DFT results

With r2SCAN+rVV10, we obtain for Tl2PbSnF6 (P1) an atomic volume of 18.6 Å3/atom. With r²SCAN, we obtain for NiAl3 (Fm-3m) an atomic volume of 13.8 Å3/atom. With r2SCAN+U, we obtain for Ra3BiMnF5 (P4/nmm) a highest magnetic moment on any atom of 4.50 μ_B, a magnetic polarization J of 0.00 T and an energy advantage of parallel spin alignment over the best alternative arrangement of -185 meV per magnetic atom. Calculations on BaBe2P2 (P-3m1) with r2SCAN+rVV10 yield a volumetric mass density of 3.86 g/cm³, a decomposition energy ΔEd (compound minus competing phases) of 147 meV/atom and an E_coh per atom of 4.15 eV atom⁻¹. With r²SCAN, we obtain for Hf4H7 (P-42m) (without spin polarization) a volumetric mass density of 11.65 g/cm³, an E_coh per atom of 4.33 eV atom⁻¹ and a N(EF) of 0.238 per eV per atom. With PBE, we obtain for Hf2MnCo3 (R-3m) a highest magnetic moment on any atom of 2.15 μ_B, a magnetic polarization J of 0.48 T, a spin polarization ratio at the Fermi energy (absolute value) of 1 % and an energy advantage of parallel spin alignment over the best alternative arrangement of 2 meV per magnetic atom. Calculations on MnAsO4 (C2/c) with r²SCAN yield a magnetization M of 0.67 Bohr magnetons per atom. Calculations on CePdF6 (Fm-3m) with r²SCAN yield an atomic volume of 20.0 Å3/atom. With r²SCAN, we obtain for Ca2ZrO4 (Cmc2_1) a ΔEf of -3.45 eV atom⁻¹. Calculations on C5H10PN (P1) with r2SCAN+D4 yield a ΔEf of -0.08 eV atom⁻¹. With r²SCAN, we obtain for LiHfSn (P6_3/mmc) a decomposition energy ΔEd (compound minus competing phases) of 42 meV/atom. Calculations on CsC (Pnma) with HSE06 yield a calculated minimum direct band gap of 4.29 eV. Calculations on Tl2Cd2Te3 (Pnnm) with r²SCAN yield a magnetization M of 0.00 Bohr magnetons per atom. With HSE06, we obtain for Na2Tl4(CO3)3 (Cm) a calculated minimum direct band gap of 4.15 eV. Calculations on LiVN2 (P4/nmm) with HSE06 yield an atomic volume of 10.8 Å3/atom. Calculations on corderoite (Hg3S2Cl2) with r2SCAN+rVV10 yield a ΔEf of -0.56 eV atom⁻¹. With r2SCANh, we obtain for LiTlCl2 (I4/mcm) an atomic volume of 24.1 Å3/atom. With r2SCAN+rVV10, we obtain for BaCoN (P6_3/mmc) an atomic volume of 23.7 Å3/atom. Calculations on Bi2MnO6 (P-31m) with r2SCAN+rVV10 yield a magnetization M of 0.00 Bohr magnetons per atom. Calculations on LuCu3Se3 (R-3) with HSE06 yield a calculated bandgap of 1.98 eV. Calculations on BaPdSbF (P4/nmm) with r²SCAN yield a magnetization M of 0.00 Bohr magnetons per atom. With r²SCAN, we obtain for Cs4P2O7 (Amm2) a magnetization M of 0.00 Bohr magnetons per atom. Calculations on HfV2 (P6/mmm) with PBE yield a magnetization M of 0.00 Bohr magnetons per atom. With r2SCAN+D4, we obtain for Bi4Te2S (R-3m) a calculated bandgap of 0.00 eV.